| crystal | space group | case | experiment | functional | result |
|---|---|---|---|---|---|
| SnSi2 | #225 | - | - | DFT (PBE) | density of states within about 0.2 eV of the Fermi level 0.602 states/eV per atom; mean Fermi velocity 10.49 10⁵ m/s; energy relative to the I-4m2 structure 592.6 meV/atom |
| Pb6SeTe5 | #10 | [100], [001] shear strain component = +3% | - | DFT (PBE) | electron effective mass 0.13 m_e |
| Mn4SeTe3 | #25 | [100], [001] shear strain component = +3.6% | - | vdW-DF-cx | calculated band gap 0.41 eV |
| C | Fd-3m | - | band gap 5.47 eV (diamond II) | DFT-LDA | calculated band gap 4.26 eV |
| SrPd5 | #191 | - | - | PET-OMAD-S (machine-learned potential) | formation energy -0.34 eV/atom |
| Sn3Si5 | R3m | - | - | DFT (PBEsol) | density 4.107 g/cm³; mean distance to the nearest neighbour 2.441 Å; lattice constant a 4.140 Å; lattice constant c 40.58 Å; mean distance from the Sn site to its 4 nearest neighbours 2.606 Å |
| BaSr2Ti2SnO9 | #156 | biaxially strained by +3% in the (11-20) plane, cell otherwise fixed | - | rSCAN | calculated band gap 2.84 eV |
| Zn2SSe | #156 | +2% (0001) biaxial strain | - | DFT (PBEsol) | electron effective mass 0.12 m_e |
| SrAgOF | P4/nmm | at 4 GPa | - | DFT (PBE) | change in volume -4.926 % |
| Sr2HfRuO6 | #87 | -1% (100) biaxial strain | - | RPBE | density of states within about 0.2 eV of the Fermi level 0.283 states/eV per atom; spin polarisation near the Fermi level -98.96 %; largest spin moment on one atom 1.368 μB; energy relative to the unstrained cell 2.504 meV/atom; mean in-plane stress, positive in tension -3.021 GPa |
| CoNi3Si8 | C2/m | - | - | DFT-LDA | volume 12.4 Å³/atom |
| AlW7 | Cmmm | - | - | optB88-vdW | density of states within about 0.2 eV of the Fermi level 0.485 states/eV per atom |